Formula & Space group & Case & Method & Remark & Change in relaxed work of separation per He atom (bulk-to-surface segregation energy, negative if embrittling) [eV] & Relaxed (W$_{sep}$ − W$_{sep}$,pure)/W$_{sep}$,pure [%] & Relaxed work of separation W$_{sep}$ (both surfaces combined) [J/m²] \\
\hline
Al & Fm$\bar{3}$m & cleavage through a sheet of interstitial He in the (111) plane, 3.63 He per nm² or 1 per 4 primitive cells of the plane, neutral cell, cut between atomic planes 2.30 Å apart & r²SCAN & not checked against measurements; the guests by themselves already part the crystal & -3.71 & -114.1 & -0.266 \\